ordered Mg3Pd4Sb0.5As0.5 (P2/m); MS-B86bl; electronic density of states near the Fermi level (within about 0.4 eV) 0.342 states/eV per atom
Rh2Co8Ni (C2/m); DFT (r2SCAN); electronic density of states near the Fermi level (within about 0.4 eV) 0.878 states/eV per atom; spin polarization around the Fermi energy -66.83 %; highest spin magnetic moment among all atomic sites 2.057 μB